First-principles data

compound, symmetry, case, functional, remark, electron affinity [eV]
(11-20) Ba3W2O9 surface, R-3c, "Ba3O2-terminated, with O beneath, from the bulk band edges", r2SCAN meta-GGA, -, 0.58
(11-20) La2MgVO6 surface, R-3, "O-terminated, with O and O beneath, from the bulk band edges", HSE06 hybrid DFT, -, 3.27
(110) LiSbF4 surface, P2_13, "SbF-terminated, with F beneath, from the bulk band edges", HSE06 hybrid DFT, -, 1.74
(001) Sr3CuPtO6 surface, C2/c, "terminated by a half layer of O, with a half layer of Pt, O, a half layer of O and Sr beneath, from the bulk band edges", r2SCAN meta-GGA, -, 3.57
(100) C8H24Cl4N2Pb surface, Cmc2_1, "H-terminated, with 2 H, C and C beneath, from the bulk band edges", r2SCAN+rVV10, -, 1.96
(10-1) CsTbP4O12 surface, P2_1, "terminated by a half layer of O, with 2 O, a half layer of O and TbP beneath, from the bulk band edges", HSE06 hybrid DFT, 4f levels left out, 2.10
(001) Cu2CdSiSe3S surface, Cm, "terminated by a half layer of Cu, with Se beneath, from the bulk band edges", r2SCAN meta-GGA, -, 4.02
AgPtTeO6, C2/c, "(112) surface, ending in 2 O over 2 O and PtTe, from the bulk band edges", HSE06 hybrid DFT, -, 6.14
(130) SrCaZnSbAs surface, Cmc2_1, "Ca-terminated, with Zn beneath, from the bulk band edges", HSE06 hybrid DFT, -, 2.29
Na2O2·8H2O, C2/c, "(001) surface, ending in OH (out of O2H3) over O2H3, from the bulk band edges", r2SCAN+rVV10, -, 0.70
Cu2MgO3, Pmmn, "(001) surface, ending in Mg over O and 2 Cu, from the bulk band edges", HSE06 hybrid DFT, -, 1.05
Na2UO2(BO3), Cmcm, "(100) facet, terminated by Na (out of NaO), with O (out of NaO) and UO3B beneath, from the bulk band edges", r2SCAN+U, -, -0.02
(110) Al4C2SeS surface, I-4, "Al-terminated, with CS beneath, from the bulk band edges", r2SCAN meta-GGA, -, 3.84
(010) FeTaO4 surface, P2/c, "terminated by 2 O, with Fe beneath, from the bulk band edges", HSE06 hybrid DFT, -, 4.34
Sr5(PO4)3F, P63/m, "(0001) surface, ending in half a plane of Sr over 3 O, from the bulk band edges", r2SCAN meta-GGA, -, -0.35
scottyite (BaCu2Si2O7), -, "(001) facet, terminated by 2 O, with BaO2 (out of BaSi2O2), O, 2 Si (out of BaSi2O2) and 2 Cu beneath, from the bulk band edges", HSE06 hybrid DFT, -, 4.07
(01-120) Zn5Se4S surface, R3m, "Zn5Se4S-terminated, with Zn5Se4S beneath, from the bulk band edges", HSE06 hybrid DFT, -, 3.83
(001) chalcopyrite InGaP2 surface, I-42d, "terminated by a half layer of InGa, with 2 P beneath, from the bulk band edges", HSE06 hybrid DFT, -, 2.83
(0001) InSiSe3 surface, P-31m, "terminated by 3 Se, with Si beneath, from the bulk band edges", HSE06 hybrid DFT, -, 4.69
(110) Cu2Ga2TeSe3 surface, C2, "Cu-terminated, with Se beneath, from the bulk band edges", HSE06 hybrid DFT, -, 4.03
C4H6CdClN3O3S, P-1, "(10-2) surface, ending in H (out of O2H) over 2 O (out of O2H) and C, from the bulk band edges", HSE06 hybrid DFT, -, 1.86
(011) PbC2O4·2H2O surface, Pnma, "terminated by H (out of OH), with O (out of OH) and H beneath, from the bulk band edges", r2SCAN+rVV10, -, 2.74
(021) AuAsO4 surface, C2/c, "O-terminated, with a half layer of Au and As beneath, from the bulk band edges", HSE06 hybrid DFT, -, 5.37
(021) SmBr3 surface, Cmcm, "Br-terminated, with Sm beneath, from the bulk band edges", HSE06 hybrid DFT, 4f levels left out, 3.98